Computed values

When the (110) surface of Ru3Ag (P4/mmm) (7.6 Å film) is calculated with PW91 (remark: doubtful), the near-Fermi-level density of states (DOS, window half-width ≈ 0.2 eV) is 1.056 states/eV per atom.
We ran SevenNet-l3i5 (machine-learned potential) on RbKNiF6 (F-43m) and found that its V/N is 16.6 Å^3/atom.
Measurements on CdSe (P63mc) find an electron affinity of 4.95 eV (approximate value). We ran optB88-vdW on the (10-10) hexagonal cadmium(II) selenide surface (11.2 Å film) and found that its electron affinity χ is 4.76 eV.
When a neutral V_O center in rutile ruthenium oxide (24-atom cell) is calculated with PBEsol, the average nearest-neighbor outward relaxation at the defect site is -0.012 angstrom and the displacement d_max of the most displaced host atom is 0.038 angstrom.
We ran SCAN on Cr2Mo2FeCoB4 (P2/m, #10) and found that its total magnetic moment per atom is 0.68 Bohr magnetons per atom.
We ran revPBE on a Bi_Si center in fluorite-type cobalt disilicide (Fm-3m, #225) (1 in 16) and found that its near-Fermi-level density of states (DOS, window half-width ≈ 0.4 eV) is 0.349 states/eV per atom.
When a neutral V_Ga center (site 1 of 6) in Ga6N3P2As (P1, #1) (24-atom cell, from the pure elements) is calculated with PBEsol+D3(BJ) (remark: doubtful: it includes the strain energy of another functional's geometry), the formation energy is 1.64 eV.
When the (110) zinc-blende Si0.5Ge0.5 surface (F-43m, #216) (9.9 Å film, hydrogen-capped) is calculated with PBE, the theoretical minimum direct band gap is 1.115 eV.
We ran CHGNet 0.3.0 (machine-learned potential) on the (010) Si4C3Ge surface (Cm, #8) (4.8 Å film) and found that its surface energy σ is 1.30 J/m².
When the (110) bismuth orthotantalate surface (I4_1/amd, #141) (10.6 Å film) is calculated with PBE, the ionization energy is 7.36 eV.
We ran PBEsol on a vanadium dopant on a Hf site in AlB2-type hafnium diboride (1 in 8) and found that its near-Fermi-level density of states (DOS, window half-width ≈ 0.4 eV) is 0.170 states/eV per atom.
We ran r2SCAN on the (11-20) CaBe2As2 surface (P-3m1, #164) (5.8 Å film) and found that its mean NN distance is 2.366 angstrom, its separation of the film's two opposite outermost atomic planes is 4.044 angstrom and its minimum nearest-neighbour distance is 2.183 angstrom.
When a nanosheet of zinc(II) chloride (R-3m, #166) (2 layers) is calculated with RPBE+D3(BJ), the electron affinity χ is 3.26 eV.
We ran r2SCAN on a neutral V_Ca center in Ca2SnGe2 (P4/mbm, #127) (30-atom cell, from the pure elements) and found that its formation energy is 3.09 eV.
We ran PBE+D3 on a nanosheet of ordered In0.5Ga0.5S0.25Se0.75 (Cm, #8) (2 layers) and found that its hole eff. mass (directional harmonic avg.) is 2.333 m_0.
We ran PBEsol on the (11-20) surface of GaAlSbAs (R3m) (6.3 Å film) and found that its surface energy σ is 0.67 J/m².
When the (10-10) Ge3C surface (P6_3mc, #186) (9.3 Å film) is calculated with r²SCAN+rVV10, the work function Φ is 4.92 eV.
Measurements on GaP (zinc-blende, F-43m) find a surface energy of 1.9 J/m² ((110) face). When the (11-20) wurtzite gallium monophosphide surface (7.7 Å film) is calculated with RPBE+D3 (remark: doubtful: it includes the strain energy of another functional's geometry), the surface energy σ is 0.87 J/m².
When the (11-20) ordered AlAs0.5Sb0.5 surface (R3m, #160) (6.3 Å film) is calculated with PBE0@PBE, the theoretical minimum direct band gap is 1.323 eV.
When a thin (10-10)-oriented layer of Sc2VN3 (about 8 Å thick ({211} on the underlying cubic axes), with Lu for the outermost Sc) is calculated with PBE, the mean NN distance is 2.065 angstrom, the thickness between the outermost atoms is 7.186 angstrom and the distance from a substituted site to the nearest host atom in the film is 2.184 angstrom.
We ran r²SCAN+rVV10 on MoSTe (Cm, #8) and found that its theoretical VBM–CBM gap is 0.76 eV.
When a Cl_C center in zirconium sulfocarbide MAX phase (P6_3/mmc, #194) (1 in 8) is calculated with LDA (remark: doubtful: it includes the strain energy of another functional's geometry), the energy of substitution is 1.68 eV.
When a N_S center (next to 1 S) in FeMg3S8 (R-3, #148) (12.5% N) is calculated with PBEsol (remark: doubtful: the moment doesn't fit the electron count, so bands are partly filled on this k-mesh), the net μ_spin per cell is 0.770 Bohr magnetons and the maximum spin magnetic moment on a single atom is 0.331 Bohr magnetons.
When the (010) GeSi4C surface (Imm2, #44) (7.3 Å film) is calculated with PBE, the work function Φ is 4.75 eV.